Calculated properties

| Formula | Symmetry | System | Method | Net spin moment of the cell [μB] | Largest spin moment on one atom [μB] |
|---|---|---|---|---|---|
| Ga5AlN6 | R3 | Fe substituting for Ga (site 1 of 3), 20% Fe | MS2 | 5 | 3.891 |